* Cl substituting for Si at the Σ5 (310)[001] symmetric tilt grain boundary in fluorite CoSi2, one solute atom per 0.89 nm²: DFT (PBEsol) (remark: not checked against measurements) segregation energy from a substitutional site in bulk CoSi2 (negative if bound) (most stable site) -2.03 eV
* Cu substituting for Co at the coincidence interface of Si-terminated CoSi2(111) with Ta-terminated WC-type TaN(0001), one solute atom per 0.86 nm², matched at 7:12 surface cells, rotated by 10.9°, TaN strained by -2.2% and -2.2%: RPBE (remark: not checked against measurements; an idealized interface, with no sites tried inside the TaN) segregation energy from a substitutional site in bulk CoSi2 (negative if bound) (most stable site) -0.01 eV